* TaNbCo (Fmmm), (110) surface, 4.3 Å film: r²SCAN work function 4.10 eV
* Mg1 Mn2 O8 (P-3m1, no. 164), ultrathin sheet, 2-layer-thick film: PET-OMat-S+D3(BJ) (machine-learned potential) cleavage energy 0.21 J/m2
* Bi2 Cl1 O4 Sm1 (P4/mmm, no. 123), bromine atom occupying a chlorine lattice site (BrCl), 1 out of 4: PET-OMat-S (machine-learned potential) substitution energy 0.42 eV
* Bi1 Cs2 F6(111) slab (Fm-3m, no. 225), d_slab = 16.1 Å: r²SCAN (remark: doubtful: the average over energy may be far from the value at the Fermi level itself, and can even change the other way) density of states within about 0.2 eV of the Fermi level 0.547 states/eV per atom
* Hf1 Se2 Sn1 Te2 (P-3m1, no. 164): r²SCAN+rVV10 density of states within about 0.4 eV of the Fermi level 0.143 states/eV per atom
* ordered NiTe0.5Se1.5 (C2/m, no. 12): r²SCAN+D3(BJ) mean distance from Te to its 3 nearest neighbours 2.545 Å
* ZrTe3, neutral Zr vacancy in a sheet, 32-atom cell: r²SCAN (remark: doubtful) work function 5.07 eV
* Sc5ZrRh4 (P4/mmm): r²SCAN lattice constant a 3.215 Å, lattice constant c 17.39 Å, density 6.725 g/cm³, mean distance to the nearest neighbour 2.823 Å, shortest distance between two atoms 2.774 Å
* Cl6 Ir1 Li1 Na2 (R3, no. 146), neutral copper in an interstitial position (Cu_i), 40-atom supercell, referenced to the pure elements: PET-OMat-S (machine-learned potential) formation energy 0.91 eV
* hcp Co, germanium at a substitutional site (GeCo), 6.25% Ge-doped: HSE density of states within about 0.4 eV of the Fermi level 0.278 states/eV per atom, spin polarisation near the Fermi level -25.56 %, net spin moment of the cell 28.57 μB, largest spin moment on one atom 2.046 μB
* HfZr2Cu (P4/mmm): mBEEF (remark: doubtful: it includes the strain energy of another functional's geometry) formation energy -0.11 eV/atom
* Cu1 S2 (R-3m, no. 166), neutral sulfur-on-copper antisite (SCu), 24-atom host supercell: MS-PBEl density of states within about 0.4 eV of the Fermi level 0.366 states/eV per atom
* O7 Sc2 Zr2(010) slab (C2/m, no. 12), d_slab = 4.4 Å: rSCAN (remark: doubtful: it includes the strain energy of another functional's geometry) surface energy 1.25 J/m2
* BaFeTeO6 (P312), (11-20) surface, 10.2 Å film: HSE magnetic moment 0.44 μB/atom
* Pd1 Pt1 Sc2 (P4/mmm, no. 123), lutetium atom occupying a scandium lattice site (LuSc), 1 out of 16: r²SCAN lattice constant a 4.640 Å, lattice constant c 3.324 Å, mean distance from the doped site to its 8 nearest neighbours 2.905 Å, change in volume per atom 0.752 %
* N1 Sn1 Zr3 (Cmcm, no. 63), oxygen atom occupying a nitrogen lattice site (ON), 1 out of 6: GGA-PBEsol substitution energy -1.29 eV